With SevenNet-l3i5 (machine-learned potential), we obtain for tantalum(V) oxide (100) in Pmmn (thickness t = 9.7 Å) a γ_surf of 0.75 J/m^2.

With GGA-PBEsol, we obtain for CoAl7 (110) in P2/m (thickness t = 7.2 Å) a γ_surf of 1.02 J/m^2.

With PET-OMAD-S+D3(BJ) (machine-learned potential), we obtain for InGaAsSb (11-20) in P3m1 (thickness t = 10.7 Å) a γ_surf of 0.73 J/m^2.

Calculations on the (11-20) surface of TiSiC2 in P3m1 (4.9 Å film) with SevenNet-l3i5 (machine-learned potential) yield a γ_surf of 1.76 J/m^2.

With GGA-PBEsol, we obtain for AlB2-type magnesium diboride (11-20) in P6/mmm (thickness t = 7.7 Å) (remark: doubtful: it includes the strain energy of another functional's geometry) a γ_surf of 2.64 J/m^2.

Calculations on copper gallium disulfide (100) in Pmn21 (thickness t = 7.5 Å) with PET-MAD-S 1.6 (machine-learned potential) yield a γ_surf of 0.40 J/m^2.

With SevenNet-0 (machine-learned potential), we obtain for TiReSi (10-10) in P-62m (thickness t = 19.7 Å) a γ_surf of 1.94 J/m^2.

Calculations on β-manganese(IV) oxide (001) in P42/mnm (thickness t = 5.8 Å) with SevenNet-0 (machine-learned potential) (remark: not the ground state) yield a γ_surf of 1.46 J/m^2.

Calculations on ordered CdS0.6Se0.4 (11-20) in R3m (thickness t = 6.4 Å) with GGA-PBE yield a γ_surf of 0.33 J/m^2.

With GGA-PBEsol, we obtain for K4IrO4 (100) in I4/m (thickness t = 11.7 Å) a γ_surf of 0.54 J/m^2.

With SevenNet-0 (machine-learned potential), we obtain for the (001) face of tetrarooseveltite (bismuth(III) arsenate) (thickness t = 8.9 Å) a γ_surf of 0.44 J/m^2.

With MACE-MPA-0 (machine-learned potential), we obtain for the (100) surface of Sc2InN3 in C2/m (20.4 Å film) a γ_surf of 1.02 J/m^2.

With GGA-PBEsol, we obtain for the (110) surface of HoS in Fm-3m (3.9 Å film) (remark: doubtful: it includes the strain energy of another functional's geometry) a γ_surf of 1.18 J/m^2.

With GGA-PBEsol, we obtain for the (11-20) surface of AlBN2 in R3m (5.7 Å film) a γ_surf of 0.92 J/m^2.

With GGA-PBEsol, we obtain for Mg4AlSb (11-20) in R-3m (thickness t = 4.7 Å) a γ_surf of 0.60 J/m^2.

Calculations on rock-salt lithium bromide (001) (thickness t = 16.2 Å) with GGA-PBE (remark: doubtful: it includes the strain energy of another functional's geometry) yield a γ_surf of 0.07 J/m^2.

With MACE-MPA-0+D3(BJ) (machine-learned potential), we obtain for Cs2GeI6 (111) in Fm-3m (thickness t = 13.1 Å) a γ_surf of 0.15 J/m^2.

With LDA, we obtain for the (11-20) surface of Cd2SeTe in P3m1 (6.7 Å film) (remark: doubtful: it includes the strain energy of another functional's geometry) a γ_surf of 0.34 J/m^2.

Calculations on AlB2-type scandium diboride (11-20) (thickness t = 10.9 Å) with GGA-PBE (remark: doubtful: it includes the strain energy of another functional's geometry) yield a γ_surf of 2.99 J/m^2.

Calculations on the (100) surface of Rb3PtO2 in P42/mnm (9.7 Å film) with GGA-PBE yield a γ_surf of 0.37 J/m^2.

Calculations on IrMoO5 (110) in Amm2 (thickness t = 4.1 Å) with SCAN (remark: doubtful: it includes the strain energy of another functional's geometry) yield a γ_surf of 0.77 J/m^2.

Calculations on ordered Sc0.5Ga0.5N (11-20) in P3m1 (thickness t = 5.1 Å) with GGA-PBEsol (remark: doubtful: it includes the strain energy of another functional's geometry) yield a γ_surf of 1.63 J/m^2.

Calculations on Ti2CuAl (110) in Pmmm (thickness t = 6.9 Å) with EAM (force field) yield a γ_surf of 1.27 J/m^2.

With PET-OMat-S (machine-learned potential), we obtain for the (110) surface of MoFePtNi in P4mm (3.8 Å film) a γ_surf of 2.22 J/m^2.

Calculations on FeCoSi4 (11-20) in R-3m (thickness t = 7.6 Å) with GGA-PBEsol (remark: doubtful) yield a γ_surf of 1.88 J/m^2.

Calculations on the (110) surface of RuFe in Pm-3m (10.5 Å film) with MACE-MPA-0 (machine-learned potential) yield a γ_surf of 2.22 J/m^2.

In the lab, Co (β (HCP), P63/mmc) shows a mean surface energy of 2.1 J/m². Calculations on the (0001) surface of hcp Co in P63/mmc (18.1 Å film) with WC (remark: doubtful: it includes the strain energy of another functional's geometry) yield a γ_surf of 2.48 J/m^2.

Calculations on the (11-20) surface of B3N2P in P3m1 (8.3 Å film) with r²SCAN (remark: doubtful: it includes the strain energy of another functional's geometry) yield a γ_surf of 0.34 J/m^2.

Calculations on the (010) surface of Ni3Sn3Bi in Cm (4.1 Å film) with r²SCAN+rVV10 (remark: doubtful: it includes the strain energy of another functional's geometry) yield a γ_surf of 1.11 J/m^2.

When the (110) surface of GaP (F-43m) is measured, the surface energy is 0.94 J/m² ((110) face, fracture energy, fracture experiments). With MACE-MPA-0+D3(BJ) (machine-learned potential), we obtain for 3C-gallium(III) phosphide (110) (thickness t = 9.6 Å) a γ_surf of 1.02 J/m^2.

With PET-OMat-S (machine-learned potential), we obtain for SrNi2As2 (101) in I4/mmm (thickness t = 3.8 Å) a γ_surf of 0.60 J/m^2.

Calculations on CdZnSeTe (11-20) in R3m (thickness t = 6.6 Å) with SevenNet-0+D3(BJ) (machine-learned potential) yield a γ_surf of 0.44 J/m^2.